Calculated properties

With DFT (r2SCAN), we obtain for Ti₂Ta₄C₃Sb₃ (C2/c) a Fermi-level DOS including spin-orbit effects of 0.27 per eV per atom.

With DFT (r2SCAN), we obtain for Ta8NbMo2 (C2/m) a Fermi-level DOS including spin-orbit effects of 1.01 per eV per atom.

With DFT (r2SCAN), we obtain for Nb₂AuSn (P4/mmm) a Fermi-level DOS including spin-orbit effects of 0.43 per eV per atom.

With DFT (r2SCAN), we obtain for Sc₈Ru₂Sn (Imm2) a Fermi-level DOS including spin-orbit effects of 0.53 per eV per atom.

With DFT (r2SCAN), we obtain for PrCm₅N₆ (C2/m) a Fermi-level DOS including spin-orbit effects of 0.10 per eV per atom.

With DFT (r2SCAN), we obtain for Ni₇AlAs₂Te₂ (I4/mmm) a Fermi-level DOS including spin-orbit effects of 0.31 per eV per atom.

With DFT (r2SCAN), we obtain for La₂Rh₃IrGe₄ (P4̄m2) a Fermi-level DOS including spin-orbit effects of 0.48 per eV per atom.

With DFT (r2SCAN), we obtain for HfTiZn₂In (Amm2) a Fermi-level DOS including spin-orbit effects of 0.47 per eV per atom.

With DFT (r2SCAN), we obtain for ordered Mg₁.₅Hg₀.₅Pt (P4/mmm) a Fermi-level DOS including spin-orbit effects of 0.27 per eV per atom.

With DFT (r2SCAN), we obtain for Au₆ZnAl₂ (Fmmm) a Fermi-level DOS including spin-orbit effects of 0.25 per eV per atom.

Calculations on YMg2Pt9 (R-3m) with DFT (r2SCAN) yield a Fermi-level DOS including spin-orbit effects of 0.67 per eV per atom and a cohesive energy Ec including the spin-orbit interaction of 5.13 eV/atom.

Calculations on SrPt₂CuSi₂ (P3̄m1) with DFT (r2SCAN) yield a Fermi-level DOS including spin-orbit effects of 0.32 per eV per atom.

With r2SCAN+rVV10, we obtain for BiSb (R3m) a Fermi-level DOS including spin-orbit effects of 0.03 per eV per atom.

With r2SCAN+rVV10, we obtain for Ba7In2SbN2 (Cmmm) a Fermi-level DOS including spin-orbit effects of 0.31 per eV per atom.

Calculations on Ta3CoRu2 (Cmmm) with DFT (r2SCAN) yield a Fermi-level DOS including spin-orbit effects of 0.72 per eV per atom and a cohesive energy Ec including the spin-orbit interaction of 6.87 eV/atom.

Calculations on Zr5TaRu4 (P4/mmm) with DFT (r2SCAN) yield a Fermi-level DOS including spin-orbit effects of 0.43 per eV per atom and a cohesive energy Ec including the spin-orbit interaction of 6.53 eV/atom.

With DFT (r2SCAN), we obtain for CaIrGa₄ (Pmma) a Fermi-level DOS including spin-orbit effects of 0.22 per eV per atom.

Calculations on ordered In₀.₅Ga₂.₅Sn₂ (P4/mmm) with DFT (r2SCAN) yield a Fermi-level DOS including spin-orbit effects of 0.46 per eV per atom.

Calculations on PtAuTe₃ (P2₁/m) with r2SCAN+rVV10 yield a Fermi-level DOS including spin-orbit effects of 0.34 per eV per atom.

With DFT (r2SCAN), we obtain for Ba2IrAl2 (R-3m) a Fermi-level DOS including spin-orbit effects of 0.55 per eV per atom.

With DFT (r2SCAN), we obtain for V₆WCr₂ (P1̄) a Fermi-level DOS including spin-orbit effects of 1.01 per eV per atom and a cohesive energy Ec including the spin-orbit interaction of 4.69 eV/atom.

With DFT (r2SCAN), we obtain for Ta₄AlC₂ (Cmcm) a Fermi-level DOS including spin-orbit effects of 0.34 per eV per atom and a cohesive energy Ec including the spin-orbit interaction of 7.52 eV/atom.

With DFT (r2SCAN), we obtain for Mg₇Sn (I4/mmm) a Fermi-level DOS including spin-orbit effects of 0.37 per eV per atom.

Calculations on UPu6O12 (R-3) with DFT (r2SCAN) yield a Fermi-level DOS including spin-orbit effects of 0.73 per eV per atom.